{"formula": "CH3C(C)CHC(CH)CH3 adsorbed on Ru(0001)", "xc": "rev-vdW-DF2", "remark": "this method missed its lab check", "formation energy (against CH4(g) and H2(g)) [eV]": 4.42}
{"formula": "fluorine substituting for oxygen in amorphous InGaZnO₄ with a low density of 5.24 g/cm³", "case": "O site, pre-defect bonds 1.82/1.89 Å to Ga and 2.03 Å to Zn, E_F = E_C, vs. ½F₂ and ½O₂", "xc": "HISS", "remark": "a learned potential made the glass; not checked against measurements; one site in one model", "formation energy (charge +1) [eV]": -0.39}